Simulation summary

diamond cubic Si (space group Fd-3m), interstitial As, charge 0, spin 1/2, about Cs symmetry, nucleus: Si with 1 As at 2.27 Å and 3 Si at 2.31 to 2.36 Å, 2.27 Å from the atom with the most spin by hybrid DFT (HSE06) -> net spin on the atom (in its Voronoi cell) 0.013 electrons, net s spin on the atom (in its PAW sphere) -0.002 electrons, net p spin on the atom (in its PAW sphere) -0.007 electrons, net d spin on the atom (in its PAW sphere) 0.006 electrons
4H-silicon carbide, complex formed by an As-on-Si substitution and a C vacancy (AsSi–VC), 4H polytype, charge 0, spin 1/2, on the hexagonal site of Si and the quasi-cubic site of C, about Cs symmetry, nucleus: Si with 3 C at 1.88 Å, with the most spin by PBEsol on HSE06 geometries -> net spin on the atom (in its Voronoi cell) 0.346 electrons